First-principles data

Calculations on Zn2Rh4ZrSi (P4/mmm) with DFT-r2SCAN yield a Vzz(Si) of -0.28 ×10²¹ V/m² and a (Vxx − Vyy)/Vzz at the Si site of 0.00. Calculations on Ga16Ir7Zr6 (Fm-3m) with DFT-r2SCAN yield a Vzz(Zr) of 7.86 ×10²¹ V/m², a (Vxx − Vyy)/Vzz at the Zr site of 0.00, a magnitude of e²qQ/h at the Zr site of 33.4 MHz and a highest nuclear quadrupole resonance frequency of zirconium of 10.0 MHz. Calculations on SrSiP2O8 (C2/m) with DFT-r2SCAN yield a Vzz(Sr) of -6.74 ×10²¹ V/m², a (Vxx − Vyy)/Vzz at the Sr site of 0.18, a magnitude of e²qQ/h at the Sr site of 49.7 MHz, a highest nuclear quadrupole resonance frequency of strontium of 8.26 MHz, a Vzz(Si) of -1.77 ×10²¹ V/m² and a (Vxx − Vyy)/Vzz at the Si site of 0.29. With DFT-r2SCAN, we obtain for RhPtSbO6 (P-31c) a Vzz(O) of -16.2 ×10²¹ V/m², a (Vxx − Vyy)/Vzz at the O site of 0.25, a magnitude of e²qQ/h at the O site of 10.0 MHz and a highest nuclear quadrupole resonance frequency of oxygen of 2.96 MHz. With r²SCAN+rVV10, we obtain for C18H24N2O10S2 (P-1) a Vzz(N) of 2.50 ×10²¹ V/m², a (Vxx − Vyy)/Vzz at the N site of 0.12, a magnitude of e²qQ/h at the N site of 1.24 MHz, a highest nuclear quadrupole resonance frequency of nitrogen of 0.964 MHz, a Vzz(S) of -0.67 ×10²¹ V/m² and a (Vxx − Vyy)/Vzz at the S site of 0.62. Calculations on Ba2CuPO (P21/m) with DFT-r2SCAN yield a Vzz(Cu) of 14.0 ×10²¹ V/m², a (Vxx − Vyy)/Vzz at the Cu site of 0.26, a magnitude of e²qQ/h at the Cu site of 74.5 MHz, a highest nuclear quadrupole resonance frequency of copper of 37.7 MHz, a Vzz(P) of -1.99 ×10²¹ V/m² and a (Vxx − Vyy)/Vzz at the P site of 0.61. Calculations on HoBaLiTe3 (Cmcm) with r²SCAN+rVV10 yield a Vzz(Li) of -0.024 ×10²¹ V/m², a (Vxx − Vyy)/Vzz at the Li site of 0.53, a magnitude of e²qQ/h at the Li site of 0.023 MHz, a highest nuclear quadrupole resonance frequency of lithium of 0.012 MHz, a Vzz(Ba) of -2.15 ×10²¹ V/m² and a (Vxx − Vyy)/Vzz at the Ba site of 0.31. Calculations on La5NaSe8 (I-4) with r²SCAN+rVV10 yield a Vzz(Na) of 0.55 ×10²¹ V/m², a (Vxx − Vyy)/Vzz at the Na site of 0.00, a magnitude of e²qQ/h at the Na site of 1.40 MHz and a highest nuclear quadrupole resonance frequency of sodium of 0.698 MHz. Calculations on ZnCu5 (Amm2) with DFT-r2SCAN yield a Vzz(Zn) of 1.15 ×10²¹ V/m², a (Vxx − Vyy)/Vzz at the Zn site of 0.21, a magnitude of e²qQ/h at the Zn site of 3.39 MHz and a highest nuclear quadrupole resonance frequency of zinc of 1.01 MHz. Calculations on Pt5NbTi6 (P2/m) with DFT-r2SCAN yield a Vzz(Nb) of -1.48 ×10²¹ V/m², a (Vxx − Vyy)/Vzz at the Nb site of 0.28, a magnitude of e²qQ/h at the Nb site of 11.5 MHz and a highest nuclear quadrupole resonance frequency of niobium of 1.90 MHz. With DFT-r2SCAN, we obtain for IrNiGe2 (Pmc21) a Vzz(Ni) of -1.85 ×10²¹ V/m², a (Vxx − Vyy)/Vzz at the Ni site of 0.77, a magnitude of e²qQ/h at the Ni site of 7.23 MHz and a highest nuclear quadrupole resonance frequency of nickel of 3.96 MHz. With DFT-r2SCAN, we obtain for Ti9C2N4 (P-3c1) a Vzz(C) of 0.43 ×10²¹ V/m² and a (Vxx − Vyy)/Vzz at the C site of 0.00.